Simulation summary

CaIrO3 (space group Cmcm)
functional: r2SCAN
elastic stiffness C44: 67.7 GPa
elastic stiffness C55: 55.6 GPa
elastic stiffness C66: 80.2 GPa

rhombohedral La2O3 (space group No. 148)
functional: r2SCAN
elastic stiffness C11: 199 GPa
elastic stiffness C12: 94.0 GPa
elastic stiffness C13: 47.7 GPa
elastic stiffness C33: 107 GPa
elastic stiffness C44: 37.4 GPa
elastic stiffness C14: 4.1 GPa

tetragonal Zr4NiBi2 (space group No. 140)
functional: r2SCAN
elastic stiffness C11: 135 GPa
elastic stiffness C12: 52.5 GPa
elastic stiffness C13: 56.5 GPa
elastic stiffness C33: 176 GPa
elastic stiffness C44: 36.2 GPa
elastic stiffness C66: 45.4 GPa

monoclinic BaSeO3 (space group No. 11)
functional: r2SCAN
elastic stiffness C11: 97.0 GPa
elastic stiffness C12: 46.5 GPa
elastic stiffness C13: 28.5 GPa
elastic stiffness C22: 95.0 GPa
elastic stiffness C23: 23.3 GPa
elastic stiffness C33: 83.2 GPa

monoclinic MgTeO4 (space group No. 13)
functional: r2SCAN
elastic stiffness C44: 90.3 GPa
elastic stiffness C55: 88.4 GPa
elastic stiffness C66: 93.3 GPa
elastic stiffness C15: 24.2 GPa
elastic stiffness C25: 6.7 GPa
elastic stiffness C35: 37.2 GPa

monoclinic Y3Ru2Ge4 (space group No. 12)
functional: r2SCAN
elastic stiffness C11: 159 GPa
elastic stiffness C12: 92.1 GPa
elastic stiffness C13: 55.0 GPa
elastic stiffness C22: 191 GPa
elastic stiffness C23: 62.4 GPa
elastic stiffness C33: 223 GPa

orthorhombic La2CoPt (space group No. 38)
functional: r2SCAN
elastic stiffness C44: 21.1 GPa
elastic stiffness C55: 28.5 GPa
elastic stiffness C66: 24.8 GPa

monoclinic C5H6AgNO3 (space group No. 14)
functional: r2SCAN+rVV10
elastic stiffness C44: 7.3 GPa
elastic stiffness C55: 16.5 GPa
elastic stiffness C66: 11.8 GPa
elastic stiffness C15: 11.9 GPa
elastic stiffness C25: 2.2 GPa
elastic stiffness C35: 7.9 GPa